Calculated properties

We ran r²SCAN molecular dynamics on the recoil ejection of Hf from the surface of reconstructed bare monoclinic HfO2(001) with 0.9 nm⁻² of O sites then each taken by 2 Br (outward normal kick of 14.96 eV, Hf site with 5 Hf-O and 1 Hf-Br bonds to the surface, 1.92 Å down from the uppermost atom, 1.06 nm² surface cell at 0 K, one trajectory) (remark: may be off, as the trajectory didn't conserve energy well) and found that its ΔE_pot(t = 132.54 fs) is 10.72 eV, its ΔE_pot(t = 175.61 fs) is 11.01 eV, its ΔE_pot(t = 230.59 fs) is 11.20 eV, its ΔE_pot(t = 283.27 fs) is 11.78 eV and its ΔE_pot(t = 346.27 fs) is 11.48 eV.